{"compound": "NiFeOF3", "space_group": "C2/m", "method": "r²SCAN", "D_calc [g/cm^3]": 4.71, "energy above the lowest-energy combination of other phases [meV/atom]": 39, "crystal binding energy relative to isolated atoms [eV per atom]": 4.61}